| compound | case | theory | remark | result |
|---|---|---|---|---|
| BCl(a) + H(a) → HCl(a) + B(a) on W(110) | - | RPBE//rev-vdW-DF2 | not checked against measurements | ΔE_rxn (species adsorbed separately) 1.89 eV |
| TiN(111) surface with a full O monolayer at bulk-continuation N sites, one in three O present as O-H | reaction O-H* + RuCpEt(CO)2 → O-Ru(C5H5)(CO)2* + C2H6 (RuCpEt(CO)2 = dicarbonyl(cyclopentadienyl)(ethyl)ruthenium), 0.93 nm² supercell | optB88-vdW//r2SCAN+rVV10 | not checked against measurements; a structure isn't fully relaxed; the gaseous product is hardly bound there | ΔE, separated reactants → adsorbed products -0.24 eV |
| Cl-covered Si(001)-2×1 | reaction SiH4(g) + Cl* → SiH3* + HCl(g) (exchange with a surface group; the two bonds swap partners) at a surface Ge atom next to Si, 2.36 nm² surface cell | r2SCAN+rVV10 | not checked against measurements; other bonds change too | reaction energy ΔE, separated reactants → separated products 0.23 eV; reaction energy from separated reactants to adsorbed products, before desorption 0.33 eV |
| surface reaction CH3C(C)CH2_ads → CH3C(C)CH_ads + H_ads on single-crystal Rh(111) | - | r2SCAN+rVV10//rev-vdW-DF2 | not checked against measurements; the slab's lower magnetic state isn't used | ΔE_rxn (species adsorbed separately) -0.12 eV |
| Mo(111): SiHOC(CH3)(CHC(CH3)(O))* -> SiOC(CH3)(CHC(CH3)(O))* + H* | - | rev-vdW-DF2 | not checked against measurements | ΔE_rxn (species adsorbed separately) -0.24 eV |
| Si0.75Ge0.25(001)-2×1 with H surface coverage, in-plane lattice constant fixed to that of Si (ε = −1.0%) | reaction BH3(g) + H* → BH2* + H2(g) (exchange with a surface group; the two bonds swap partners) at a surface Si atom, 2.36 nm² surface cell | ωB97M-V//r2SCAN+rVV10 | not checked against measurements; one random arrangement of the alloy; other bonds change too | reaction energy ΔE, separated reactants → separated products 0.09 eV |
| dissociation of adsorbed CH3CH(CH3)C(CH3)CH3 into CH3C(CH3)C(CH3)CH3* and H* on Al-terminated RuAl(100) | - | rev-vdW-DF2 | not checked against measurements | ΔE_rxn (species adsorbed separately) 0.47 eV |
| amorphous SiO2 with 4.1×10¹⁴ OH/cm² | reaction O-H* + HfCl4 → O-HfCl3* + HCl at a full inhibitor layer of butyl(dimethylamino)dimethylsilane (bound by SiMe2(nBu)(NMe2) + H* → SiC6H15* + C2H7N; 2.1 per nm²), 1.45 nm² supercell | ωB97M-V//r2SCAN+rVV10 | not checked against measurements; one patch of a glass that a learned potential made; the slab has a lower form | ΔE, separated reactants → adsorbed products -0.23 eV |
| dissociation of adsorbed SiClF2 into SiF2* and Cl* on Si-terminated TaSi2(10-12) | - | rev-vdW-DF2 | not checked against measurements | ΔE_rxn (species adsorbed separately) -0.13 eV |
| Cu2O(100) with 5.6 bridging OH per nm² (a model of copper's native oxide) | reaction Hf(NMe2)4 → Hf(NMe2)3* + NMe2* (Hf(NMe2)4 = tetrakis(dimethylamido)hafnium) at a full inhibitor layer of acetic acid (bound by AcOH + OH* → C2H3O2* + H2O; 5.6 per nm²), 1.43 nm² cell | rev-vdW-DF2//r2SCAN+rVV10 | not checked against measurements; a surface atom is drawn up, over an unknown barrier; in the adsorbed product the ligand only bridges to the surface | ΔE, separated reactants → adsorbed products 1.73 eV |
| surface reaction CHCHCCHCHC_ads → CHCCHCHC_ads + CH_ads over Ni(111) | - | RPBE//rev-vdW-DF2 | not checked against measurements | ΔE_rxn (species adsorbed separately) -0.33 eV |
| reaction TiBr4* + AlCl3* → AlBrCl3* + TiBr3* on the Al-terminated Al3Ti(110) surface | - | r2SCAN+rVV10//rev-vdW-DF2 | this method puts whole depositions too far uphill; may include the slab's own magnetism; the program warned about an electronic state | ΔE_rxn (species adsorbed separately) 0.96 eV |